ordered HfSe$_{0.5}$S$_{0.5}$ [Imm2, no. 44] by r2SCAN => ρ 10.71 g/cm^3, average nearest-neighbor distance ⟨d$_{NN}$⟩ 2.643 Å, cell length a 3.448 Å, cell length b 7.045 Å, unit-cell parameter c 5.976 Å, average distance from the Hf site to its 6 nearest neighbors 2.659 Å
ordered Sn$_{0.125}$Ge$_{0.125}$Si$_{0.75}$O$_{2}$ [C2, no. 5], -1% biaxial strain parallel to (010) by PBEsol => m$_{e}$* 0.77 m0
ordered In$_{0.5}$GaAl$_{0.5}$O$_{3}$ [R3, no. 146], +1.5% biaxial strain parallel to (0001) by PBE => hole effective mass (harmonic mean over directions) 1.769 m0, strain-induced change in total energy 5.743 meV/atom, mean in-plane stress σ$_{∥}$ (positive = tensile) 6.036 GPa
WSeTe, sheet, +0.75% uniaxial strain along the shortest lattice vector by PBEsol (remark: doubtful) => VBM depth below vacuum 5.34 eV
ordered Mg$_{0.25}$Cd$_{0.125}$Zn$_{0.625}$O [R3m, no. 160], +1.5% biaxial strain parallel to (0001) by PBE => theoretical minimum vertical band gap 0.393 eV
intermetallic Fe$_{5}$Co$_{3}$Pt$_{2}$ [P4/mmm, no. 123], -2% biaxial strain parallel to (001) by PBEsol => cell volume per atom 11.8 Å³ per atom
ScSn2 [Fd-3m] by PBEsol => formation energy per atom -0.05 eV atom⁻¹
SnO2 [P3221] by RPBE+D3 (remark: doubtful) => hole effective mass (harmonic mean over directions) 3.954 m0